DFT results

At the PBEsol on HSE06 geometries level, the (Zr_Al + Cl_O) complex in alpha-Al2O3 in R-3c (charge +1, spin 1/2, about C1 symmetry, nucleus: Al with 5 O at 1.77 to 2.03 Å and 1 Cl at 2.13 Å, 4.09 Å from the atom with the most spin) shows a Voronoi atomic spin population ρ of 0.014 electrons. At the DD-PBE0 on HSE06 geometries level, Se on As's site next to a vacancy of Ga in zinc-blende GaAs in F-43m (charge -1, spin 1/2, about Cs symmetry, nucleus: Ga with 4 As at 2.43 to 2.48 Å, 2.43 Å from the atom with the most spin, mean of 2 alike) (remark: probably depends on the cell's size) shows a Voronoi atomic spin population ρ of 0.009 electrons. At the HSE level, the (V_C + S_C) complex in 4H-SiC (4H polytype, charge +1, spin 1/2, on the hexagonal site of C and the quasi-cubic site of C, about Cs symmetry, nucleus: Si with 2 C at 2.01 Å, 1 Si at 2.33 Å and 1 S at 2.44 Å, 2.66 Å from the atom with the most spin) shows a Voronoi atomic spin population ρ of 0.116 electrons, a s-projected spin magnetization within the atom's PAW sphere of -0.007 electrons, a spin-up minus spin-down p occupation in the atom's PAW sphere of 0.006 electrons and an atomic d spin population ρ_d (PAW sphere) of 0.028 electrons. According to HSE, the (H_i + Al_Hf) complex in HfZrO4 in Pc (polar orthorhombic phase, Hf and Zr in alternate (001) planes, charge -1, spin 1/2, about C1 symmetry, nucleus: Hf with 7 O at 2.06 to 2.34 Å, 3.28 Å from the atom with the most spin) (remark: this charge is never the stable one) has a Voronoi atomic spin population ρ of 0.072 electrons, a spin-up minus spin-down p occupation in the atom's PAW sphere of 0.001 electrons and an atomic d spin population ρ_d (PAW sphere) of 0.063 electrons. At the HSE level, the (Mn_i + Ga_Si) complex in c-Si (charge 0, spin 2, about Cs symmetry, nucleus: Mn with 9 Si at 2.45 to 2.80 Å and 1 Ga at 2.49 Å, part of the defect and with the most spin) shows a Voronoi atomic spin population ρ of 3.889 electrons, a s-projected spin magnetization within the atom's PAW sphere of 0.025 electrons, a spin-up minus spin-down p occupation in the atom's PAW sphere of 0.026 electrons and an atomic d spin population ρ_d (PAW sphere) of 3.741 electrons. According to PBEsol on HSE06 geometries, the (V_O + Y_Zr) complex in monoclinic ZrO2 (charge 0, spin 1/2, on the O site with 3 Zr at a mean 2.09 Å, about C1 symmetry, nucleus: Zr with 7 O at 2.06 to 2.27 Å, 3.4 Å from the atom with the most spin) has a Voronoi atomic spin population ρ of 0.008 electrons. According to DD-PBE0 on HSE06 geometries, the (Ti_Ga + Li_Ga) complex in beta-Ga2O3 (charge +1, spin 1, on the Ga site with 4 O at a mean 1.84 Å and the Ga site with 6 O at a mean 2.00 Å, about C1 symmetry, nucleus: Ti with 6 O at 1.75 to 2.21 Å, part of the defect, 4.55 Å from the atom with the most spin) has a Voronoi atomic spin population ρ of -0.001 electrons. According to r2SCAN on HSE06 geometries, F on O's site next to Sc on Hf's site in monoclinic HfO2 in P21/c (charge -1, spin 1/2, on the O site with 3 Hf at a mean 2.08 Å, about C1 symmetry, nucleus: Hf with 7 O at 2.05 to 2.24 Å, 3.39 Å from the atom with the most spin) has a Voronoi atomic spin population ρ of 0.033 electrons. According to DD-PBE0 on HSE06 geometries, Sb on La's site in hexagonal La2O3 in P-3m1 (charge -1, spin 1/2, about Cs symmetry, nucleus: La with 7 O at 2.36 to 2.79 Å, 3.48 Å from the atom with the most spin, mean of 2 alike) (remark: this charge is never the stable one) has a Voronoi atomic spin population ρ of 0.037 electrons. At the HSE level, Al on Sn's site next to Al on Sn's site in rutile SnO2 in P42/mnm (charge -1, spin 1/2, about Cs symmetry, nucleus: Sn with 6 O at 2.06 to 2.09 Å, 4.67 Å from the atom with the most spin) shows a Voronoi atomic spin population ρ of -0.001 electrons. At the DD-PBE0 on HSE06 geometries level, the (N_i + Ge_Ga) complex in wurtzite GaN (charge +1, spin 1/2, about C1 symmetry, nucleus: Ge with 4 N at 1.80 to 1.88 Å, part of the defect, 2.66 Å from the atom with the most spin) shows a Voronoi atomic spin population ρ of 0.022 electrons. At the DD-PBE0 on HSE06 geometries level, Hg_Si in beta-Si3N4 (charge -3, spin 1/2, about Cs symmetry, nucleus: Hg with 3 N at 2.21 to 2.42 Å, part of the defect and with the most spin) (remark: this charge is never the stable one) shows a Voronoi atomic spin population ρ of 0.457 electrons. According to HSE, Cu_Ge in α-Ge (at the measured lattice, charge -2, spin 1/2, about Cs symmetry, nucleus: Ge with 4 Ge at 2.44 to 2.46 Å, 6.0 Å from the atom with the most spin) (remark: probably depends on the cell's size; sensitive to the k-mesh) has a Voronoi atomic spin population ρ of 0.016 electrons, a s-projected spin magnetization within the atom's PAW sphere of 0.002 electrons and a spin-up minus spin-down p occupation in the atom's PAW sphere of 0.010 electrons. According to r2SCAN on HSE06 geometries, a substitutional vanadium impurity in diamond (C) (charge -1, spin 1, about Td symmetry, nucleus: C with 4 C at 1.54 to 1.56 Å, 2.95 Å from the atom with the most spin, mean of 12 alike) has a Voronoi atomic spin population ρ of 0.002 electrons. At the HSE level, a copper substitutional on boron in c-BN (charge -1, spin 1/2, about Cs symmetry, nucleus: Cu with 4 N at 1.81 to 1.82 Å, part of the defect and with the most spin) shows a Voronoi atomic spin population ρ of 0.616 electrons, a s-projected spin magnetization within the atom's PAW sphere of 0.002 electrons, a spin-up minus spin-down p occupation in the atom's PAW sphere of 0.029 electrons and an atomic d spin population ρ_d (PAW sphere) of 0.560 electrons. At the r2SCAN on HSE06 geometries level, Ni_Si in sinoite (Si2N2O) (charge 0, spin 2, about C1 symmetry, nucleus: Si with 1 O at 1.61 Å and 3 N at 1.71 to 1.75 Å, 3.09 Å from the atom with the most spin) shows a Voronoi atomic spin population ρ of 0.004 electrons.